First-principles data

## cubic diamond (C), O–Be complex (O<sub>C</sub>–Be<sub>C</sub>), N↑ − N↓ equivalent to 1 μB at q = -1 and 0 μB at q = -2
r²SCAN results
ΔQ in the one-dimensional configuration coordinate diagram (-1/-2): 0.57 amu^½ Å
peak atomic displacement for the -1/-2 charge-state pair: 0.13 angstrom

## wurtzite GaN (P63mc), O on N's site next to S on N's site, net spin 1 μB at charge +1 and 0 μB at charge 0
DD-r2SCAN results
remark: one charge is never the lowest (negative U); the pair isn't bound at some charges
ΔQ in the one-dimensional configuration coordinate diagram (+1/0): 4.47 amu^½ Å
peak atomic displacement for the +1/0 charge-state pair: 0.69 angstrom

## cubic Y<sub>2</sub>O<sub>3</sub> (Ia-3, no. 206), Zr dopant on an Y site, yttrium site having 6 oxygen neighbours, mean distance 2.28 Å, excess of spin-up over spin-down worth 1 μB at charge 0 and 0 μB at charge -1, charge 0 relaxed to a metastable form
HSE results
ΔQ in the one-dimensional configuration coordinate diagram (0/-1): 3.21 amu^½ Å
peak atomic displacement for the 0/-1 charge-state pair: 0.30 angstrom

## rutile GeO<sub>2</sub>, Fe dopant on a Ge site, N↑ − N↓ equivalent to 3 μB at q = +1 and 2 μB at q = 0
r²SCAN results
remark: one charge would lose its carrier to a band
ΔQ in the one-dimensional configuration coordinate diagram (+1/0): 0.93 amu^½ Å
peak atomic displacement for the +1/0 charge-state pair: 0.04 angstrom

## zinc-blende AlAs (F-43m, no. 216), Al-on-As antisite, N↑ − N↓ equivalent to 2 μB at q = +2 and 3 μB at q = +1
DD-r2SCAN results
remark: one charge is never the lowest (negative U)
ΔQ in the one-dimensional configuration coordinate diagram (+2/+1): 3.39 amu^½ Å
peak atomic displacement for the +2/+1 charge-state pair: 0.52 angstrom

## wurtzite BeO (P63mc), B on Be's site, net spin 0 μB at charge -1 and 1 μB at charge -2
DD-r2SCAN results
remark: it has rearranged away from the named sites; one charge is never the lowest (negative U)
ΔQ in the one-dimensional configuration coordinate diagram (-1/-2): 3.99 amu^½ Å
peak atomic displacement for the -1/-2 charge-state pair: 0.61 angstrom

## 4H-SiC (P63mc), P on Si's site next to a vacancy of Si, on the hexagonal site of Si and the quasi-cubic site of Si, net spin 1 μB at charge -2 and 0 μB at charge -3
r²SCAN results
ΔQ in the one-dimensional configuration coordinate diagram (-2/-3): 0.66 amu^½ Å
peak atomic displacement for the -2/-3 charge-state pair: 0.06 angstrom

## low quartz (SiO<sub>2</sub>), Zr–Al complex (Zr<sub>Si</sub>–Al<sub>Si</sub>), μ<sub>tot</sub>(q = +1) = 2 μB, μ<sub>tot</sub>(q = 0) = 1 μB, q = +1 in a metastable atomic configuration
DD-r2SCAN results
remark: the same atoms are lower as another defect
ΔQ in the one-dimensional configuration coordinate diagram (+1/0): 3.71 amu^½ Å
peak atomic displacement for the +1/0 charge-state pair: 0.40 angstrom

## sapphire (Al<sub>2</sub>O<sub>3</sub>), vacancy–N complex (V<sub>O</sub>–N<sub>O</sub>), μ<sub>tot</sub>(q = +2) = 1 μB, μ<sub>tot</sub>(q = +1) = 0 μB, q = +2 in a metastable atomic configuration
HSE results
ΔQ in the one-dimensional configuration coordinate diagram (+2/+1): 1.61 amu^½ Å
peak atomic displacement for the +2/+1 charge-state pair: 0.14 angstrom

## rhombohedral perovskite LaAlO<sub>3</sub>, Cu dopant on an Al site, N↑ − N↓ equivalent to 1 μB at q = -1 and 0 μB at q = -2
r²SCAN results
ΔQ in the one-dimensional configuration coordinate diagram (-1/-2): 2.40 amu^½ Å
peak atomic displacement for the -1/-2 charge-state pair: 0.14 angstrom

## wurtzite AlN, C dopant on an Al site, μ<sub>tot</sub>(q = -1) = 0 μB, μ<sub>tot</sub>(q = -2) = 1 μB, q = -1 in a metastable atomic configuration
HSE results
remark: it has rearranged away from the named sites; one charge is never the lowest (negative U)
ΔQ in the one-dimensional configuration coordinate diagram (-1/-2): 4.80 amu^½ Å
peak atomic displacement for the -1/-2 charge-state pair: 0.93 angstrom

## B1 MgO, Cr dopant on a Mg site, N↑ − N↓ equivalent to 2 μB at q = +2 and 3 μB at q = +1
DD-r2SCAN results
ΔQ in the one-dimensional configuration coordinate diagram (+2/+1): 1.17 amu^½ Å
peak atomic displacement for the +2/+1 charge-state pair: 0.11 angstrom

## diamond cubic Si, Te–S complex (Te<sub>Si</sub>–S<sub>Si</sub>), N↑ − N↓ equivalent to 1 μB at q = +1 and 0 μB at q = 0
HSE results
remark: depends on the cell's size
ΔQ in the one-dimensional configuration coordinate diagram (+1/0): 0.47 amu^½ Å
peak atomic displacement for the +1/0 charge-state pair: 0.03 angstrom

## monoclinic HfO<sub>2</sub> (P2<sub>1</sub>/c, no. 14), vacancy–S complex (V<sub>O</sub>–S<sub>O</sub>), first O site 3-coordinate by Hf, mean 2.08 Å, second O site 3-coordinate by Hf, mean 2.08 Å, spin-only moments 1 μB (charge +3) and 0 μB (charge +2), charge +2 in a higher-lying local minimum
HSE results
remark: it has rearranged away from the named sites; one charge is never the lowest (negative U)
ΔQ in the one-dimensional configuration coordinate diagram (+3/+2): 2.92 amu^½ Å
peak atomic displacement for the +3/+2 charge-state pair: 0.25 angstrom

## zinc-blende GaP (F-43m), Zr on Ga's site, net spin 1 μB at charge 0 and 2 μB at charge -1
HISS results
ΔQ in the one-dimensional configuration coordinate diagram (0/-1): 1.00 amu^½ Å
peak atomic displacement for the 0/-1 charge-state pair: 0.03 angstrom

## interstitial O near the a-Al<sub>2</sub>O<sub>3</sub>/a-InGa<sub>3</sub>Zn<sub>2</sub>O<sub>8</sub> interface, 1.9 Å into the amorphous InGa3Zn2O8 from interface 1, bonded to 2 Ga + 1 Zn at charge +1, bonded to 1 Ga + 1 In + 1 Zn at charge -2
HSE results
remark: one site in one model; the defect moves or rebonds away from this site; this method missed its lab check; includes rebonding
ΔQ = (Σ m<sub>i</sub> ΔR_i²)^½ between charge states +1 and 0: 5.4 amu^½ Å

## β-Ga<sub>2</sub>O<sub>3</sub> (C2/m, no. 12), P dopant on an O site, O site with 4 Ga ligands, mean bond length 2.01 Å, net spin moment 0 μB when the charge is +5 and 1 μB when it is +4
HISS results
remark: it has rearranged away from the named sites; the same atoms are lower as another defect; one charge is never the lowest (negative U); an unsure charge correction
ΔQ in the one-dimensional configuration coordinate diagram (+5/+4): 4.28 amu^½ Å
peak atomic displacement for the +5/+4 charge-state pair: 0.47 angstrom

## cubic In<sub>2</sub>O<sub>3</sub>, Mn dopant on an In site, indium site having 6 oxygen neighbours, mean distance 2.18 Å, excess of spin-up over spin-down worth 3 μB at charge +1 and 4 μB at charge 0, charge 0 relaxed to a metastable form
HSE results
ΔQ in the one-dimensional configuration coordinate diagram (+1/0): 2.57 amu^½ Å
peak atomic displacement for the +1/0 charge-state pair: 0.30 angstrom

## ordered Hf<sub>0.5</sub>Zr<sub>0.5</sub>O<sub>2</sub> (Pc, no. 7), H–vacancy complex (H<sub>i</sub>–V<sub>O</sub>), at an O site coordinated by 1 Hf and 2 Zr (mean distance 2.11 Å), magnetic moment 1 μB in charge state -2 and 0 μB in charge state -3
HISS results
ΔQ in the one-dimensional configuration coordinate diagram (-2/-3): 4.04 amu^½ Å
peak atomic displacement for the -2/-3 charge-state pair: 0.38 angstrom

## wurtzite ZnO (P6<sub>3</sub>mc, no. 186), Sb dopant on a Zn site, μ<sub>tot</sub>(q = +3) = 0 μB, μ<sub>tot</sub>(q = +2) = 1 μB, q = +3 in a metastable atomic configuration
HSE results
remark: one charge is never the lowest (negative U)
ΔQ in the one-dimensional configuration coordinate diagram (+3/+2): 1.64 amu^½ Å
peak atomic displacement for the +3/+2 charge-state pair: 0.11 angstrom

## β-Si<sub>3</sub>N<sub>4</sub>, Si–Al complex (Si<sub>N</sub>–Al<sub>Si</sub>), N site with 3 Si ligands, mean bond length 1.74 Å, net spin moment 1 μB when the charge is -1 and 0 μB when it is -2
r²SCAN results
remark: one charge is never the lowest (negative U); the pair isn't bound at some charges
ΔQ in the one-dimensional configuration coordinate diagram (-1/-2): 2.41 amu^½ Å
peak atomic displacement for the -1/-2 charge-state pair: 0.32 angstrom

## an O vacancy near the interface of orthorhombic HfO2(100) on amorphous Al2O3, 5.8 Å into the orthorhombic HfO2 from interface 2, at a site bonded to 3 Hf
HSE results
remark: one site in one model; this method missed its lab check; includes rebonding
ΔQ = (Σ m<sub>i</sub> ΔR_i²)^½ between charge states 0 and -2: 8.1 amu^½ Å